Relaxed structures from a DFT study of these cases:
- tris(methylcyclopentadienyl)yttrium adsorbed on a full inhibitor layer of (dimethylamino)trimethylsilane (bound by SiMe3(NMe2) + H* → SiC3H9* + C2H7N; 2.8 per nm²) on amorphous SiO2 with 4.1 OH per nm²
- the reaction O-H* + Y(MeCp)3 → O-Y(MeCp)2* + MeCpH (Y(MeCp)3 = tris(methylcyclopentadienyl)yttrium) at a full inhibitor layer of (dimethylamino)trimethylsilane (bound by SiMe3(NMe2) + H* → SiC3H9* + C2H7N; 2.8 per nm²) on amorphous SiO2 with 4.1 OH per nm²
- the reaction O-[C3H9Si]* + Y(MeCp)3 → O-Y(MeCp)2* + [C3H9Si]MeCp (Y(MeCp)3 = tris(methylcyclopentadienyl)yttrium) at a full inhibitor layer of (dimethylamino)trimethylsilane (bound by SiMe3(NMe2) + H* → SiC3H9* + C2H7N; 2.8 per nm²) on amorphous SiO2 with 4.1 OH per nm²
- tris(methylcyclopentadienyl)yttrium adsorbed on a full inhibitor layer of (dimethylamino)trimethylsilane (bound by SiMe3(NMe2) + H* → SiC3H9* + C2H7N; 2.8 per nm²), less one molecule per cell, on amorphous SiO2 with 4.1 OH per nm²
- the reaction O-H* + Y(MeCp)3 → O-Y(MeCp)2* + MeCpH (Y(MeCp)3 = tris(methylcyclopentadienyl)yttrium) at a full inhibitor layer of (dimethylamino)trimethylsilane (bound by SiMe3(NMe2) + H* → SiC3H9* + C2H7N; 2.8 per nm²), less one molecule per cell, on amorphous SiO2 with 4.1 OH per nm²
- the reaction O-[C3H9Si]* + Y(MeCp)3 → O-Y(MeCp)2* + [C3H9Si]MeCp (Y(MeCp)3 = tris(methylcyclopentadienyl)yttrium) at a full inhibitor layer of (dimethylamino)trimethylsilane (bound by SiMe3(NMe2) + H* → SiC3H9* + C2H7N; 2.8 per nm²), less one molecule per cell, on amorphous SiO2 with 4.1 OH per nm²

They can include metastable forms and reference structures, such as a clean host or a free molecule. Learned potentials proposed many of the starting structures, and made any amorphous part.

A slab (C21H49O60Si32Y), relaxed in r2SCAN+rVV10 with the first 34 atoms held:
163
Lattice="12.0481 0 0 -0.1842 12.0409 0 0 0 30" pbc="T T F"
H 6.495 8.504 6
H 1.397 2.37 6.221
H 5.891 4.253 6.189
H 11.44 11.547 6.236
O 0.269 11.591 6.618
O 0.771 2.226 6.933
O 8.161 3.645 7.092
H 10.633 4.226 7.212
Si 6.606 3.958 7.436
Si 6.571 8.685 7.449
Si 0.771 0.764 7.654
O 7.192 10.182 7.744
H 2.94 4.14 7.884
Si 9.444 3.98 8.027
O 5.941 2.668 8.148
O 7.549 7.546 8.092
O 5.076 8.57 8.086
O 2.237 0.405 8.21
O 6.488 5.182 8.481
O 9.145 0.083 8.704
O 11.695 0.874 8.784
O 9.067 5.368 8.81
O 3.884 10.753 8.875
O 9.703 2.679 8.951
Si 7.654 6.183 8.968
Si 7.948 10.878 9.001
Si 3.326 0.06 9.346
Si 10.2 1.178 9.301
Si 4.285 9.267 9.312
O 8.806 9.659 9.647
O 2.968 8.441 9.835
O 6.863 11.426 10.101
O 5.329 9.28 10.562
O 2.308 11.819 10.685
Si 3.011 4.306 9.327
O 3.016 5.9 9.468
O 4.467 1.164 9.661
Si 5.354 2.518 9.657
O 4.374 3.748 9.987
O 1.796 3.611 10.143
O 7.296 6.457 10.516
Si 2.852 7.026 10.583
O 6.531 2.635 10.769
O 10.342 1.107 10.907
Si 9.212 9.482 11.211
O 1.413 6.798 11.298
O 11.736 3.296 11.543
O 10.692 10.024 11.492
O 4.136 7.04 11.59
O 9.033 3.193 11.726
Si 1.304 3.333 11.663
O 9.017 7.965 11.704
Si 7.112 11.475 11.719
Si 10.448 2.394 11.902
Si 7.684 7.075 11.947
Si 4.977 8.405 11.922
Si 7.6 2.462 11.969
Si 1.995 0.298 12.126
O 7.901 0.878 12.072
O 8.2 10.366 12.092
O 1.965 1.932 12.19
O 0.316 11.829 12.375
O 6.416 7.957 12.53
O 1.726 4.587 12.638
Si 1.179 6.127 12.764
Si 11.372 10.647 12.82
O 5.905 11.213 12.771
O 3.988 9.25 12.884
O 8.021 5.95 13.04
O 2.745 11.628 13.251
O 10.689 1.903 13.408
O 11.73 6.101 13.378
O 0.153 9.392 13.425
O 7.091 2.867 13.452
O 1.911 7.23 13.734
O 10.296 11.338 13.829
Si 3.349 10.29 13.952
Si 1.102 8.504 14.389
Si 5.921 11.32 14.416
Si 10.229 0.786 14.477
H 4.477 3.345 14.515
Si 8.385 6.103 14.627
H 1.908 1.738 14.737
H 5.289 4.906 14.676
O 6.101 0.843 14.795
O 8.687 1.137 14.845
Si 7.281 1.94 14.787
O 9.747 6.976 14.774
H 6.678 7.523 14.829
Si 11.274 6.464 14.922
O 2.252 9.526 14.884
O 4.511 10.744 14.957
H 0.97 3.21 15.074
O 7.109 10.514 15.123
C 4.691 4.163 15.21
O 8.735 4.718 15.342
O 7.141 6.859 15.35
C 1.492 2.363 15.528
H 3.739 4.625 15.468
O 0.097 7.821 15.476
H 8.065 4.122 15.723
O 11.092 0.892 15.813
H 2.897 6.624 15.947
O 11.627 5.4 16.031
H 9.626 9.087 15.99
H 2.339 2.761 16.09
O 7.045 2.867 16.092
H 10.006 10.777 16.326
H 1.368 11.299 16.586
Si 0.36 1.427 16.656
Si 5.614 3.537 16.701
C 9.414 9.925 16.655
Si 7.616 10.353 16.716
H 4.423 1.362 16.946
C 2.744 6.624 17.017
H 6.653 8.085 17.173
H 8.248 0.703 17.341
H 6.791 5.596 17.414
C 1.009 11.965 17.374
H 11.226 3.384 17.516
H 2.787 4.459 17.535
H 2.538 8.791 17.49
H 5.494 9.378 17.495
H 6.56 0.258 17.629
C 4.677 2.197 17.602
H 9.27 7.49 17.589
C 6.548 9.092 17.571
H 9.754 9.67 17.658
C 7.405 11.94 17.67
Y 0.253 6.427 17.816
C 2.549 7.764 17.83
C 6.167 4.842 17.895
C 2.684 5.487 17.852
H 2.055 0.205 17.985
H 3.749 2.588 18.026
C 11.765 2.556 17.985
H 0.319 11.396 18.004
H 5.306 5.36 18.325
H 5.271 1.816 18.436
H 9.39 4.949 18.368
C 9.856 7.117 18.416
H 0.53 2.964 18.595
H 6.803 9.061 18.634
H 11.079 2.033 18.655
H 6.737 4.391 18.711
H 7.632 11.73 18.719
C 9.917 5.772 18.831
C 2.48 5.914 19.191
C 2.396 7.326 19.165
H 10.881 8.937 19.234
C 10.703 7.871 19.27
C 10.784 5.678 19.949
H 2.252 7.961 20.028
H 2.149 4.045 20.219
C 11.27 6.982 20.211
H 10.653 3.567 20.306
C 2.534 5.049 20.41
C 10.971 4.474 20.816
H 3.567 4.936 20.751
H -0.11 7.252 21.016
H -0.042 4.338 21.134
H 1.966 5.479 21.236
H 10.368 4.57 21.724

A slab (C9H36O60Si32), relaxed in r2SCAN+rVV10 with the first 34 atoms held:
137
Lattice="12.0481 0 0 -0.1842 12.0409 0 0 0 27.5" pbc="T T F"
H 6.495 8.504 6
H 1.397 2.37 6.221
H 5.891 4.253 6.189
H 11.44 11.547 6.235
O 0.269 11.591 6.618
O 0.771 2.226 6.933
O 8.161 3.645 7.092
H 10.633 4.226 7.212
Si 6.606 3.958 7.436
Si 6.571 8.685 7.449
Si 0.771 0.764 7.654
O 7.192 10.182 7.743
H 2.94 4.14 7.884
Si 9.444 3.98 8.027
O 5.941 2.668 8.148
O 7.549 7.546 8.092
O 5.076 8.57 8.086
O 2.237 0.405 8.21
O 6.488 5.182 8.481
O 9.145 0.083 8.704
O 11.695 0.874 8.784
O 9.067 5.368 8.81
O 3.884 10.753 8.875
O 9.703 2.679 8.951
Si 7.654 6.183 8.968
Si 7.948 10.878 9
Si 3.326 0.06 9.347
Si 10.2 1.178 9.301
Si 4.285 9.267 9.312
O 8.806 9.659 9.647
O 2.968 8.441 9.835
O 6.863 11.426 10.101
O 5.329 9.28 10.562
O 2.308 11.819 10.685
Si 3.016 4.3 9.327
O 3.048 5.897 9.446
O 4.472 1.16 9.661
Si 5.357 2.514 9.656
O 4.376 3.739 9.993
O 1.801 3.614 10.152
O 7.286 6.453 10.513
Si 2.862 7.016 10.563
O 6.544 2.634 10.758
O 10.33 1.093 10.908
O 1.412 6.767 11.244
Si 9.204 9.481 11.216
O 11.738 3.26 11.547
O 10.677 10.025 11.524
O 4.138 7.035 11.581
O 9.043 3.182 11.748
Si 1.304 3.319 11.669
O 9.004 7.961 11.704
Si 7.107 11.476 11.719
Si 10.45 2.365 11.919
Si 7.669 7.075 11.94
Si 4.971 8.403 11.918
Si 7.601 2.461 11.966
Si 1.989 0.293 12.129
O 7.896 0.877 12.078
O 8.19 10.364 12.097
O 1.975 1.929 12.213
O 0.297 11.848 12.36
O 6.409 7.958 12.531
O 1.697 4.579 12.644
Si 1.167 6.126 12.719
Si 11.38 10.654 12.839
O 5.9 11.22 12.771
O 3.996 9.251 12.881
O 7.978 5.94 13.037
O 2.723 11.602 13.249
O 11.702 6.157 13.296
O 10.689 1.878 13.43
O 7.069 2.879 13.439
O 0.205 9.415 13.409
O 1.934 7.208 13.674
O 10.329 11.329 13.894
Si 3.345 10.277 13.956
Si 1.132 8.473 14.35
Si 5.913 11.326 14.416
Si 10.216 0.782 14.522
H 4.252 3.425 14.587
Si 8.335 6.151 14.614
H 5.142 4.948 14.68
O 9.692 7.036 14.707
O 6.086 0.851 14.798
O 8.662 1.157 14.837
Si 7.256 1.954 14.776
Si 11.225 6.547 14.829
H 6.615 7.54 14.792
O 2.284 9.468 14.884
O 4.504 10.753 14.953
O 7.097 10.517 15.133
C 4.571 4.222 15.264
O 7.093 6.904 15.337
O 8.709 4.789 15.39
O 0.113 7.767 15.391
H 3.67 4.725 15.628
H 2.075 0.768 15.697
H 8.03 4.164 15.719
O 11.402 5.298 15.831
O 11.008 0.94 15.891
H 10.606 4.75 15.896
O 7.007 2.92 16.056
H 1.267 11.23 16.193
H 9.145 8.517 16.397
H 9.881 10.115 16.369
C 1.632 0.211 16.528
Si 5.561 3.548 16.687
H 0.737 3.36 16.783
Si 7.449 10.274 16.761
H 4.473 1.336 16.888
C 9.126 9.5 16.863
Si 0.059 0.994 17.124
H 6.101 8.207 17.098
H 2.376 0.162 17.326
H 8.421 0.539 17.327
H 6.645 5.656 17.412
H 5.135 9.664 17.38
C 4.621 2.195 17.545
C 6.12 9.213 17.518
H 6.677 0.382 17.569
C 0.335 2.765 17.605
C 7.448 11.906 17.665
H 3.632 2.571 17.824
H 11.459 3.248 17.933
C 6.083 4.855 17.894
H 9.415 9.386 17.911
H 11.139 11.021 18.341
H 1.041 2.817 18.439
H 5.204 5.307 18.36
H 5.119 1.858 18.456
C 11.418 0.043 18.566
H 6.296 9.12 18.593
H 6.698 4.426 18.688
H 7.608 11.712 18.73
H 10.434 0.416 18.859
H 0.033 0.143 19.43

A slab (C27H57O60Si32Y), relaxed in r2SCAN+rVV10 with the first 34 atoms held:
177
Lattice="12.0481 0 0 -0.1842 12.0409 0 0 0 30" pbc="T T F"
H 6.495 8.504 6
H 1.397 2.37 6.221
H 5.891 4.253 6.189
H 11.44 11.547 6.236
O 0.269 11.591 6.618
O 0.771 2.226 6.933
O 8.161 3.645 7.092
H 10.633 4.226 7.212
Si 6.606 3.958 7.436
Si 6.571 8.685 7.449
Si 0.771 0.764 7.654
O 7.192 10.182 7.744
H 2.94 4.14 7.884
Si 9.444 3.98 8.027
O 5.941 2.668 8.148
O 7.549 7.546 8.092
O 5.076 8.57 8.086
O 2.237 0.405 8.21
O 6.488 5.182 8.481
O 9.145 0.083 8.704
O 11.695 0.874 8.784
O 9.067 5.368 8.81
O 3.884 10.753 8.875
O 9.703 2.679 8.951
Si 7.654 6.183 8.968
Si 7.948 10.878 9.001
Si 3.326 0.06 9.346
Si 10.2 1.178 9.301
Si 4.285 9.267 9.312
O 8.806 9.659 9.647
O 2.968 8.441 9.835
O 6.863 11.426 10.101
O 5.329 9.28 10.562
O 2.308 11.819 10.685
Si 3.011 4.284 9.325
O 3.009 5.882 9.447
O 4.474 1.163 9.664
Si 5.37 2.516 9.675
O 4.379 3.743 9.992
O 1.799 3.565 10.132
O 7.276 6.449 10.506
Si 2.848 7.013 10.555
O 6.522 2.641 10.826
O 10.324 1.089 10.909
O 1.395 6.776 11.239
Si 9.207 9.474 11.213
O 11.728 3.24 11.548
O 4.144 7.023 11.548
O 10.677 10.03 11.519
Si 1.295 3.291 11.65
O 9.014 7.947 11.686
Si 7.108 11.466 11.728
O 9.03 3.158 11.833
Si 10.444 2.341 11.945
Si 7.67 7.072 11.924
Si 4.978 8.384 11.902
Si 2.017 0.28 12.136
O 7.903 0.861 12.066
Si 7.579 2.438 12.051
O 8.193 10.35 12.099
O 1.982 1.918 12.225
O 0.33 11.824 12.37
O 6.425 7.976 12.501
O 1.694 4.57 12.597
Si 1.154 6.111 12.706
Si 11.409 10.63 12.829
O 5.93 11.218 12.822
O 4.014 9.204 12.894
O 7.94 5.935 13.027
O 2.794 11.565 13.201
O 11.702 6.106 13.318
O 10.748 1.828 13.44
H 4.172 4.583 13.351
O 0.228 9.373 13.359
O 7.069 2.787 13.555
O 1.934 7.196 13.65
H 4.542 6.207 13.93
O 10.409 11.278 13.946
Si 3.375 10.247 13.953
H 5.69 4.884 14.174
C 4.631 5.147 14.165
Si 1.134 8.453 14.329
Si 10.266 0.74 14.539
Si 5.962 11.264 14.473
Si 8.248 6.257 14.596
O 9.649 7.082 14.623
H 6.775 7.912 14.698
O 8.704 1.033 14.787
Si 11.159 6.549 14.814
Si 7.329 1.899 14.93
O 2.285 9.449 14.872
O 6.184 0.749 14.977
O 4.527 10.701 14.969
H 1.785 1.308 15.098
H 3.764 2.432 15.095
H 1.516 4.354 15.096
O 7.11 10.342 15.142
H 1.192 11.633 15.06
O 7.053 7.156 15.229
O 0.089 7.756 15.361
O 8.497 4.943 15.483
C 1.655 0.416 15.714
H 7.914 4.163 15.72
Si 3.832 4.723 15.789
H 1.673 5.992 15.751
O 11.001 0.963 15.949
H 10.295 4.92 15.949
C 2.001 4.967 15.858
O 11.173 5.331 15.872
C 4.013 2.899 16.054
H 2.618 0.169 16.165
O 7.257 2.811 16.241
H 9.72 9.114 16.2
H 5.008 2.561 16.31
H 4.803 6.759 16.359
H 3.302 2.529 16.791
H 1.628 4.614 16.821
Si 7.516 10.106 16.756
Si 0.271 0.642 16.909
H 8.673 7.917 16.969
C 8.962 8.965 16.971
H 9.173 0.047 17.101
H 6.82 5.351 17.112
C 4.627 5.943 17.076
H 9.911 2.984 17.189
H 5.68 8.524 17.225
H 11.684 10.257 17.196
H 2.497 7.849 17.302
H 7.473 0.452 17.384
C 8.051 11.722 17.513
H 0.521 3.014 17.56
H 5.176 10.172 17.612
C 5.925 5.55 17.688
C 6.013 9.471 17.652
H 4.539 0.974 17.788
H 9.422 9.191 17.937
C 11.838 11.111 17.86
H 9.134 5.434 18.008
H 1.67 6.466 17.992
C 0.616 2.052 18.067
C 2.511 7.146 18.139
C 9.584 3.263 18.18
C 3.823 6.445 18.228
H 1.644 1.953 18.428
Y 7.025 2.974 18.513
H 0.66 10.892 18.485
H 10.969 11.184 18.518
C 9.158 4.534 18.605
H 8.194 11.56 18.584
C 4.919 1.379 18.713
H 6.249 9.281 18.703
H 12.007 2.074 18.935
H 3.805 3.306 18.965
C 5.847 5.752 19.034
H 2.326 7.71 19.054
H 9.729 1.329 19.285
C 9.462 2.376 19.279
C 4.535 2.595 19.331
C 4.551 6.281 19.365
H 6.162 11.851 19.367
C 5.89 0.771 19.535
H 6.653 5.625 19.744
C 8.794 4.432 19.975
C 9.01 3.107 20.405
H 4.239 6.583 20.355
C 5.26 2.731 20.543
H 8.504 5.251 20.618
C 6.101 1.602 20.653
H 4.255 4.445 21.342
H 6.753 1.385 21.484
C 5.081 3.783 21.594
H 5.971 4.402 21.739
C 8.977 2.628 21.819
H 8.935 1.539 21.874
H 9.887 2.943 22.338
H 8.13 3.032 22.376
H 4.857 3.319 22.558

A slab (C18H41O60Si31Y), relaxed in r2SCAN+rVV10 with the first 34 atoms held:
151
Lattice="12.0481 0 0 -0.1842 12.0409 0 0 0 30" pbc="T T F"
H 6.495 8.504 6
H 1.397 2.37 6.221
H 5.891 4.253 6.189
H 11.44 11.547 6.236
O 0.269 11.591 6.618
O 0.771 2.226 6.933
O 8.161 3.645 7.092
H 10.633 4.226 7.212
Si 6.606 3.958 7.436
Si 6.571 8.685 7.449
Si 0.771 0.764 7.654
O 7.192 10.182 7.744
H 2.94 4.14 7.884
Si 9.444 3.98 8.027
O 5.941 2.668 8.148
O 7.549 7.546 8.092
O 5.076 8.57 8.086
O 2.237 0.405 8.21
O 6.488 5.182 8.481
O 9.145 0.083 8.704
O 11.695 0.874 8.784
O 9.067 5.368 8.81
O 3.884 10.753 8.875
O 9.703 2.679 8.951
Si 7.654 6.183 8.968
Si 7.948 10.878 9.001
Si 3.326 0.06 9.346
Si 10.2 1.178 9.301
Si 4.285 9.267 9.312
O 8.806 9.659 9.647
O 2.968 8.441 9.835
O 6.863 11.426 10.101
O 5.329 9.28 10.562
O 2.308 11.819 10.685
Si 3.006 4.299 9.328
O 3.028 5.896 9.449
O 4.472 1.162 9.663
Si 5.355 2.52 9.655
O 4.368 3.741 9.989
O 1.795 3.61 10.159
O 7.298 6.452 10.517
Si 2.859 7.018 10.567
O 6.547 2.664 10.746
O 10.336 1.095 10.908
Si 9.205 9.488 11.219
O 1.414 6.776 11.261
O 10.678 10.032 11.53
O 11.738 3.254 11.567
O 4.142 7.032 11.576
Si 1.304 3.316 11.678
O 9.011 7.968 11.708
Si 7.11 11.487 11.717
O 9.048 3.185 11.766
Si 10.45 2.358 11.932
Si 7.682 7.073 11.946
Si 4.981 8.394 11.915
O 7.898 0.893 12.027
Si 7.596 2.474 11.959
Si 2.001 0.291 12.13
O 8.192 10.374 12.101
O 1.982 1.927 12.221
O 0.313 11.84 12.365
O 6.417 7.953 12.529
O 1.692 4.579 12.652
Si 1.164 6.127 12.732
Si 11.402 10.642 12.841
O 5.911 11.248 12.787
O 4.021 9.235 12.899
O 7.992 5.947 13.048
O 2.758 11.585 13.218
O 11.697 6.173 13.306
O 10.697 1.855 13.441
O 7.039 2.872 13.425
O 0.229 9.396 13.392
O 1.941 7.193 13.696
O 10.381 11.306 13.933
Si 3.355 10.269 13.954
Si 1.143 8.466 14.358
Si 5.901 11.361 14.427
Si 10.18 0.758 14.514
Si 8.345 6.122 14.632
O 8.598 1.032 14.697
O 9.684 7.046 14.742
O 6.056 0.877 14.836
Si 7.26 1.964 14.771
Si 11.221 6.556 14.842
H 6.55 7.404 14.812
O 2.292 9.467 14.887
H 4.173 2.72 14.996
O 4.499 10.762 14.964
H 1.9 1.211 15.234
O 7.069 10.537 15.167
H 0.97 11.647 15.189
O 8.758 4.756 15.365
O 7.087 6.838 15.376
O 0.111 7.778 15.401
H 4.562 4.363 15.518
H 2.9 3.788 15.59
C 3.943 3.489 15.734
H 8.092 4.076 15.681
O 11.399 5.296 15.833
C 1.515 0.395 15.85
H 10.591 4.756 15.851
O 10.824 0.988 15.963
O 7.215 2.885 16.067
H 9.197 8.655 16.389
H 9.867 10.281 16.39
H 2.162 12.019 16.418
H 4.272 0.79 16.838
Si 7.436 10.305 16.772
Si 0.121 0.943 16.939
H 0.462 3.403 16.925
C 9.146 9.626 16.881
C 4.153 2.981 17.125
H 6.18 8.208 17.148
H 8.252 0.632 17.267
H 6.476 0.279 17.488
C 4.269 1.63 17.518
H 5.161 9.621 17.464
C 6.167 9.211 17.577
C 0.441 2.612 17.677
C 7.322 11.978 17.663
H 9.673 3.712 17.766
H 9.454 9.5 17.922
H 11.722 10.711 17.923
Y 6.599 2.699 18.129
H 1.421 2.595 18.166
C 4.218 3.764 18.307
H 4.137 4.843 18.349
H 7.894 5.652 18.264
C 11.682 11.738 18.292
H 11.75 2.887 18.433
C 8.973 3.733 18.587
H 6.378 9.119 18.646
H 7.48 11.829 18.735
C 8.032 4.751 18.847
H 10.708 11.885 18.767
C 4.368 1.573 18.935
H 0.4 11.845 19.066
C 4.324 2.894 19.422
H 4.444 0.674 19.533
C 8.811 2.73 19.569
H 9.399 1.826 19.656
C 7.301 4.38 20.005
C 7.778 3.128 20.459
H 4.368 3.194 20.459
H 6.514 4.956 20.471
H 7.36 1.315 21.557
C 7.344 2.4 21.693
H 6.335 2.686 21.993
H 8.01 2.624 22.532
